Relaxed structures from a DFT study of these cases:
- a single Cu adatom on bare Si(100), with buckled dimers (p(2×2))
- a 2-atom Cu cluster on bare Si(100), with buckled dimers (p(2×2))
- a 3-atom Cu cluster on bare Si(100), with buckled dimers (p(2×2))
- a 4-atom Cu cluster on bare Si(100), with buckled dimers (p(2×2))
- a 5-atom Cu cluster on bare Si(100), with buckled dimers (p(2×2))
- a 6-atom Cu cluster on bare Si(100), with buckled dimers (p(2×2))

They can include metastable forms and reference structures, such as a clean host or a free molecule. Learned potentials proposed many of the starting structures, and made any amorphous part.

A slab (CuH16Si56), relaxed in r2SCAN+rVV10 with the first 32 atoms held:
73
Lattice="10.8715 0 0 0 10.8715 0 0 0 27.7" pbc="T T F"
H 0.814 0.798 2.007
H 6.227 0.815 2
H 1.92 1.904 2.007
H 7.338 1.927 2
H 3.515 3.532 2.007
H 8.969 3.509 2
H 4.622 4.638 2.007
H 10.08 4.621 2
H 6.25 6.233 2.007
H 0.791 6.251 2
H 7.356 7.34 2.007
H 1.903 7.362 2
H 3.533 8.945 2
H 8.951 8.968 2.007
H 4.644 10.056 2
H 10.057 10.074 2.007
Si 0 0 2.928
Si 5.436 0 2.928
Si 2.718 2.718 2.928
Si 8.154 2.718 2.928
Si 0 5.436 2.928
Si 5.436 5.436 2.928
Si 2.718 8.154 2.928
Si 8.154 8.154 2.928
Si 4.077 1.359 4.287
Si 9.513 1.359 4.287
Si 1.359 4.077 4.287
Si 6.795 4.077 4.287
Si 4.077 6.795 4.287
Si 9.513 6.795 4.287
Si 1.359 9.513 4.287
Si 6.795 9.513 4.287
Si 8.121 0.034 5.636
Si 5.467 2.687 5.647
Si 10.84 2.748 5.639
Si 8.191 5.402 5.641
Si 2.691 5.463 5.646
Si 5.406 8.185 5.639
Si 2.752 10.835 5.641
Si 0.051 8.103 5.657
Si 1.392 1.387 6.883
Si 4.077 4.077 6.901
Si 6.767 6.762 6.883
Si 9.516 9.51 6.86
Si 6.796 1.358 7.114
Si 9.526 4.075 7.103
Si 1.367 6.787 7.125
Si 4.079 9.5 7.103
Si 2.733 2.728 8.228
Si 5.426 5.421 8.228
Si 0.112 0.041 8.268
Si 8.113 8.042 8.267
Si 8.155 2.736 8.508
Si 0.007 5.424 8.523
Si 2.73 8.147 8.523
Si 5.418 10.87 8.508
Cu 8.987 10.039 9.054
Si 3.929 1.364 9.748
Si 6.791 4.225 9.748
Si 1.515 4.059 9.755
Si 4.095 6.639 9.755
Si 9.395 6.777 9.805
Si 1.377 9.631 9.805
Si 9.513 1.324 9.868
Si 6.83 9.512 9.867
Si 0.753 1.982 10.464
Si 4.74 3.414 10.459
Si 6.172 7.401 10.464
Si 10.258 8.768 10.686
Si 2.321 0.426 11.227
Si 3.176 4.978 11.202
Si 7.728 5.834 11.228
Si 8.593 10.432 11.358

A slab (CuH16Si56), relaxed in PBEsol with the first 32 atoms held:
73
Lattice="10.8715 0 0 0 10.8715 0 0 0 27.7" pbc="T T F"
H 0.814 0.798 2.007
H 6.227 0.815 2
H 1.92 1.904 2.007
H 7.338 1.927 2
H 3.515 3.532 2.007
H 8.969 3.509 2
H 4.622 4.638 2.007
H 10.08 4.621 2
H 6.25 6.233 2.007
H 0.791 6.251 2
H 7.356 7.34 2.007
H 1.903 7.362 2
H 3.533 8.945 2
H 8.951 8.968 2.007
H 4.644 10.056 2
H 10.057 10.074 2.007
Si 0 0 2.928
Si 5.436 0 2.928
Si 2.718 2.718 2.928
Si 8.154 2.718 2.928
Si 0 5.436 2.928
Si 5.436 5.436 2.928
Si 2.718 8.154 2.928
Si 8.154 8.154 2.928
Si 4.077 1.359 4.287
Si 9.513 1.359 4.287
Si 1.359 4.077 4.287
Si 6.795 4.077 4.287
Si 4.077 6.795 4.287
Si 9.513 6.795 4.287
Si 1.359 9.513 4.287
Si 6.795 9.513 4.287
Si 8.119 0.035 5.631
Si 5.471 2.683 5.642
Si 10.839 2.749 5.634
Si 8.192 5.401 5.64
Si 2.692 5.462 5.644
Si 0.059 8.096 5.649
Si 5.405 8.186 5.634
Si 2.754 10.833 5.64
Si 9.52 9.505 6.843
Si 1.392 1.39 6.879
Si 4.082 4.072 6.896
Si 6.764 6.762 6.878
Si 6.797 1.357 7.109
Si 9.528 4.073 7.095
Si 1.368 6.786 7.118
Si 4.082 9.497 7.095
Si 2.733 2.731 8.222
Si 5.423 5.422 8.222
Si 0.103 0.048 8.263
Si 8.106 8.051 8.263
Si 5.414 0.002 8.494
Si 8.152 2.74 8.494
Si 0.005 5.426 8.507
Si 2.729 8.149 8.507
Cu 8.929 10.097 8.996
Si 3.919 1.351 9.736
Si 1.522 4.079 9.741
Si 6.803 4.236 9.736
Si 4.075 6.632 9.741
Si 9.377 6.759 9.79
Si 1.395 9.649 9.79
Si 9.5 1.339 9.875
Si 6.815 9.526 9.875
Si 0.773 1.973 10.377
Si 4.729 3.425 10.379
Si 6.181 7.381 10.377
Si 10.232 8.794 10.568
Si 2.316 0.435 11.242
Si 3.179 4.975 11.213
Si 7.72 5.838 11.242
Si 8.597 10.429 11.346

A slab (CuH16Si56), relaxed in rev-vdW-DF2 with the first 32 atoms held:
73
Lattice="10.8715 0 0 0 10.8715 0 0 0 27.7" pbc="T T F"
H 0.814 0.798 2.007
H 6.227 0.815 2
H 1.92 1.904 2.007
H 7.338 1.927 2
H 3.515 3.532 2.007
H 8.969 3.509 2
H 4.622 4.638 2.007
H 10.08 4.621 2
H 6.25 6.233 2.007
H 0.791 6.251 2
H 7.356 7.34 2.007
H 1.903 7.362 2
H 3.533 8.945 2
H 8.951 8.968 2.007
H 4.644 10.056 2
H 10.057 10.074 2.007
Si 0 0 2.928
Si 5.436 0 2.928
Si 2.718 2.718 2.928
Si 8.154 2.718 2.928
Si 0 5.436 2.928
Si 5.436 5.436 2.928
Si 2.718 8.154 2.928
Si 8.154 8.154 2.928
Si 4.077 1.359 4.287
Si 9.513 1.359 4.287
Si 1.359 4.077 4.287
Si 6.795 4.077 4.287
Si 4.077 6.795 4.287
Si 9.513 6.795 4.287
Si 1.359 9.513 4.287
Si 6.795 9.513 4.287
Si 8.124 0.03 5.649
Si 10.839 2.75 5.647
Si 5.404 8.187 5.647
Si 5.469 2.685 5.657
Si 8.189 5.404 5.652
Si 2.693 5.461 5.657
Si 0.052 8.102 5.667
Si 2.751 10.837 5.652
Si 1.394 1.395 6.902
Si 4.081 4.073 6.921
Si 6.759 6.76 6.902
Si 9.518 9.507 6.89
Si 6.8 1.355 7.131
Si 9.526 4.077 7.118
Si 1.368 6.786 7.141
Si 4.077 9.499 7.118
Si 0.117 0.046 8.297
Si 2.734 2.731 8.26
Si 5.423 5.42 8.26
Si 8.108 8.037 8.297
Si 8.157 2.738 8.529
Si 0.008 5.425 8.547
Si 2.73 8.146 8.547
Si 5.416 10.869 8.528
Cu 8.982 10.044 9.113
Si 3.927 1.355 9.786
Si 1.521 4.072 9.795
Si 6.8 4.227 9.786
Si 4.082 6.633 9.795
Si 9.394 6.773 9.842
Si 1.381 9.632 9.842
Si 9.511 1.341 9.916
Si 6.813 9.515 9.916
Si 0.764 1.985 10.51
Si 4.74 3.414 10.503
Si 6.169 7.39 10.51
Si 10.266 8.76 10.75
Si 2.336 0.411 11.305
Si 3.164 4.99 11.291
Si 7.744 5.818 11.305
Si 8.58 10.445 11.44
